Ca2SnBiO6 (R3, no. 146), neutral tin on the calcium site (Sn(Ca)) (site 1 of 2), 30-atom simulation cell, with respect to the elemental phases
functional: r²SCAN+SOC
ΔEf: 1.5 eV